Crystal; Space group; Functional; Remark; Total magnetic moment per atom [Bohr magnetons per atom]
Mo7ReSi16; P4/mmm; DFT (PBEsol); -; 0.00
Pt5CuIn4; Pmm2; BEEF-vdW; -; 0.00
As1 Au1 Ge1 Hf1; P4/nmm; DFT (r2SCAN); -; 0.00
Au1 Cu1 Se5 Ta2; P2₁/m; r2SCAN+rVV10; -; 0.00
Br2 F8 Sr1; I-4; r2SCAN+rVV10; -; 0.00
Mn2 V5 Zn3; Pmma; DFT (r2SCAN); the magnetic order is undecided; 0.05
Ni1 Sc2 Se5; P-3; r2SCAN+rVV10; -; 0.00
Na4Cd2Bi2O; I4/mmm; r2SCAN+rVV10; -; 0.00
Mn2 O3 S2 Y2; I4/mmm; DFT (r2SCAN); -; 0.00
Pd4Hg5Te; P-4m2; r2SCAN+rVV10; -; 0.00
Ba1 Cu3 P1 Se5; P1; DFT (r2SCAN); -; 0.00
Mn2FeCo; P4mm; DFT (r2SCAN); -; 0.68